Calculated properties

## LiTlBr₂Cl₂ in Cm, No. 8, 1 + 1 superlattice
rev-vdW-DF2 results
average volume per atom: 26.2 A^3/atom

## RbAuC₂ in P4/mmm, No. 123
GGA-PBEsol results
average volume per atom: 25.7 A^3/atom

## MgYCuAs₂ in P3m1, No. 156
r2SCAN meta-GGA results
average volume per atom: 20.5 A^3/atom

## Sc₂TeSe in R3m, No. 160
GGA-PBEsol results
average volume per atom: 21.8 A^3/atom